Simulation summary

r2SCAN+rVV10 run on bare Al(110) following hydrogen adsorption, 13.3 × 10¹⁴ cm⁻² H added, reaction 1/2 H2(g) → H(surface), A = 0.90 nm² per surface cell (remark: this method missed its lab check; a rebuilt layer, which a real surface needn't reach) finished: coverage-averaged reaction energy, 0 → this coverage = -0.02 eV, mean energy change of the reaction on going from 8.9 nm⁻² to this coverage = -0.01 eV
r2SCAN+rVV10 run on β-Si3N4(10-10) (clean starting surface, Cl(ads) surface density 6.0 nm⁻²), reaction 1/2 Cl2(g) → Cl(surface), A = 1.32 nm² per surface cell (remark: not checked against measurements; a rebuilt layer, which a real surface needn't reach) finished: coverage-averaged reaction energy, 0 → this coverage = -2.26 eV, mean energy change of the reaction on going from 4.5 nm⁻² to this coverage = -1.17 eV
r2SCAN+rVV10 run on bare Cu(100) following hydrogen adsorption, 23.7 × 10¹⁴ cm⁻² H added, reaction 1/2 H2(g) → H(surface), A = 1.01 nm² per surface cell (remark: this method missed its lab check; a rebuilt layer, which a real surface needn't reach) finished: coverage-averaged reaction energy, 0 → this coverage = -0.06 eV, mean energy change of the reaction on going from 15.8 nm⁻² to this coverage = 0.17 eV
RPBE//r2SCAN+rVV10 run on Si(110) bearing one H per top Si atom, following adsorption of 1.6 H per nm², reaction H(g) → H(surface), A = 1.25 nm² per surface cell (remark: r2SCAN+rVV10 missed its lab check on metals; a rebuilt layer, which a real surface needn't reach) finished: coverage-averaged reaction energy, 0 → this coverage = -2.03 eV
rev-vdW-DF2//r2SCAN+rVV10 run on F-containing a-SiO2 after O → 2 F exchange at 1.4 O/nm² (rearranged structure), reaction O(surface) + 2 HF(g) → 2 F(surface) + H2O(g), A = 1.45 nm² per surface cell (remark: not checked against measurements; one patch of a glass that a learned potential made) finished: coverage-averaged reaction energy, 0 → this coverage = -1.13 eV, mean energy change of the reaction on going from 0.7 nm⁻² to this coverage = -1.01 eV
RPBE//r2SCAN+rVV10 run on F-containing a-HfO2 after O → 2 F exchange at 2.5 O/nm² (rearranged structure), reaction O(surface) + F2(g) → 2 F(surface) + 1/2 O2(g), A = 1.20 nm² per surface cell (remark: not checked against measurements; a rebuilt layer, which a real surface needn't reach; one patch of a glass that a learned potential made; the slab may be too thin) finished: coverage-averaged reaction energy, 0 → this coverage = -4.34 eV